When the point defect Ga_Cu in cubic cuprous oxide (Cu2O) (space group Pn-3m) (at the chemical-potential limit giving the lowest formation energy, Δμ(Ga) = -2.9 eV, Δμ(Cu) = 0 eV (elemental references)) is calculated with r2SCAN with HSE06 band edges (remark: not converged with the cell's size; not checked against measurements), the ΔEf(q = +2) with the Fermi energy at the VBM is 1.94 eV. We ran transition-state theory on ωB97M-V//PBE0-D3(BJ) on the gas-phase reaction AlH3 + NH3 → AlH2(NH2) + H2 (remark: not checked against measurements; the barrier from the reactants' complex may be much higher) and found that its decadic logarithm of the rate per molecule (s⁻¹) at T = 200 °C with 100 Pa of the co-reactant is 2.6, its decadic logarithm of the rate per molecule (s⁻¹) at T = 300 °C with 100 Pa of the co-reactant is 2.8 and its decadic logarithm of the rate per molecule (s⁻¹) at T = 400 °C with 100 Pa of the co-reactant is 2.9. When gaseous CoClBr⁺ (quintet, cation of: bromochlorocobalt) is calculated with ωB97X-D3(BJ), the distance between Co and Cl is 2.035 Å, the distance between Co and Br is 2.207 Å and the Br–Co–Cl interatomic angle is 180 °. We ran harmonic transition-state theory on optB88-vdW//rev-vdW-DF2 on EtCpH* → EtCp* + H* on the Ni(111) surface (EtCpH: 1-ethylcyclopentadiene) (remark: the same calculation in rev-vdW-DF2 missed its lab check on barriers) and found that its log₁₀ of the forward rate constant kf (s⁻¹) at 200 °C is 10.3, its log₁₀ of the forward rate constant kf (s⁻¹) at 300 °C is 10.8, its log₁₀ of the forward rate constant kf (s⁻¹) at 400 °C is 11.2, its log10(k_rev/s⁻¹) at 300 °C, per site at unit coverages is 4.9 and its log10 γ at 300 °C, γ = reaction probability per gas-surface collision is 0.0. We ran HSE06 (relaxed in HSE06) on amorphous InGaZnO4 with one O atom replaced by N (in place of O that had bonds to Ga (1.85 Å), Zn (2.05 Å) and In (2.16 and 2.55 Å), n-type limit (EF at CBM), ½N2 and ½O2 reservoirs) (remark: a learned potential made the glass; not checked against measurements, and a related check on crystals missed; one site in one model) and found that its E^f (q = +1) is 5.55 eV, its E^f (q = 0) is 4.66 eV and its E^f (q = -1) is 3.80 eV. When the point defect Mn_i in hexagonal tungsten carbide (WC) (space group P-6m2) is calculated with r²SCAN (remark: not checked against measurements), the dissolution energy of Mn, referenced to bulk Mn is 6.88 eV. When the aqueous conversion of [In(C9H6NO)(H2O)4]²⁺ (octahedral, singlet, ligand bound by 1 phenolic O and 1 ring N) to [In(C9H6NO)(H2O)5]²⁺ (pentagonal bipyramidal, singlet, ligand bound by 1 phenolic O and 1 ring N) (balanced by liquid water; ligand, in any protonation state: 8-hydroxyquinolinate) is calculated with PBE0-D3(BJ)/SMD//B3LYP-D4 with no outer waters (remark: not checked against measurements; a structure keeps a stray imaginary mode), the ΔG° at 25 °C is 21.3 kJ mol⁻¹. We ran harmonic transition-state theory on optB88-vdW//rev-vdW-DF2 on *CH3NC(CH3)NCH2 → *CH3NC(CH3)NCH + *H over Ir(111) (remark: the same calculation in rev-vdW-DF2 missed its lab check on barriers) and found that its log₁₀ of the forward rate constant kf (s⁻¹) at 200 °C is 4.7, its log₁₀ of the forward rate constant kf (s⁻¹) at 300 °C is 6.1, its log₁₀ of the forward rate constant kf (s⁻¹) at 400 °C is 7.1, its log10(k_rev/s⁻¹) at 300 °C, per site at unit coverages is 6.4 and its log10 γ at 300 °C, γ = reaction probability per gas-surface collision is 0.0. We ran RPBE on the point defect P_Ta in WC-type tantalum nitride (remark: not checked against measurements) and found that its lowest principal elastic dipole moment (positive sign: defect expands the lattice) is 0.2 eV, its middle principal value of the elastic dipole tensor Pij (positive = expands the crystal) is 1.1 eV and its highest principal component of the elastic dipole tensor, P_max (positive for expansion of the host) is 1.5 eV. When cyclo[CH2CH2CH2CH2CH2CH2]* + * → cyclo[CH2CH2CH2CH2CH2CH]* + H* over Cu(111) is calculated with RPBE//rev-vdW-DF2, the transition-state energy relative to the gas-phase reactant is 2.13 eV. We ran optB88-vdW//r2SCAN+rVV10 on the reaction SiMe3(NMe2) → SiMe3* + NMe2* (SiMe3(NMe2) = (dimethylamino)trimethylsilane) on a-Ta2O5 (4.7 OH/nm²) (simulation cell cross-section 1.27 nm²) (remark: r2SCAN+rVV10 missed its lab check on barriers; one patch of a glass that a learned potential made; the slab has a lower form) and found that its energy barrier with respect to the adsorbed state is 0.87 eV and its ETS − E(separated reactants) is -0.53 eV. When a surface Mo atom (bonded to H and 10 Mo, and to Hf of the adsorbate; 0.1 Å above the adsorbate-free surface's top heavy atom) beside reacted HfCp2Me2 (split into C11H13Hf (on Mo) and CH3 (on Mo)) on pristine Mo(110) (θ = 0.89 nm⁻²) is calculated with RPBE ΔSCF on r2SCAN+rVV10 geometries (remark: its lab check passed, but had no case like this; other products may be lower), the binding energy of the Mo 3d5/2 photoemission line (zero at the Fermi level, calibrated using one measured line) is 227.80 eV and the binding energy offset of the molybdenum 3d5/2 photoemission peak from the substrate's own peak is -0.10 eV. We ran optB86b-vdW on R-stacked bilayer MoS2 halfway between the AbA BcB and AbA CaC stackings (1 GPa out-of-plane compression, bottom-to-top site notation, anions capitalized) (remark: not checked against measurements; sensitive to the choice of valence shells) and found that its enthalpy relative to AbA BcB stacking is 21.52 meV per unit cell and its interlayer separation measured between the facing planes of atoms is 3.034 Å. We ran r2SCAN-D4/SMD//B3LYP-D4 on the Si–H bond-breaking reaction of Si(GeH3)(SiH3)2–H, a cluster model for SiGe, with HF2⁻(aq) (explicit solvation by 3 extra waters, 1 molar etchant, direct channel, not via an adduct) (remark: this method missed its lab check) and found that its relative Gibbs energy of the pre-reactive complex (25 °C, separated reactants as zero) is 31.0 kJ mol⁻¹, its free energy change at 25 °C from the separate reactants to the transition state for Si-F bond making, Si-H bond breaking and H transfer is 85.6 kJ mol⁻¹ and its Gibbs free energy of the product complex relative to the separated reactants at 25 °C is -27.3 kJ mol⁻¹. We ran rev-vdW-DF2//r2SCAN+rVV10 on butanethiol adsorbed on α-cristobalite SiO2(101) surface with 4.9 OCH3 groups per nm² (simulation cell cross-section 1.63 nm²) (remark: not checked against measurements) and found that its molecular adsorption energy (negative if bound) is -0.41 eV. We ran LAK on r2SCAN geometries on an O atom (bonded to 2 In, 1 Ga and 1 Zn; to 1 In, 1 Ga and 1 Zn without the defect; 3.54 Å from the defect) at an O vacancy (charge +2; the missing O was bonded to 2 In and 1 Zn; nearest metals Zn at 2.0 Å, In at 2.3 Å, In at 2.6 Å, Ga at 3.2 Å and Zn at 3.3 Å) in amorphous InGaZnO_x (In/Ga/Zn molar ratio 3/1/2) (remark: such values missed their lab check; a learned potential made the glass; the sign means little, as η is near 1) and found that its oxygen-17 quadrupolar coupling C_Q is -1.97 MHz.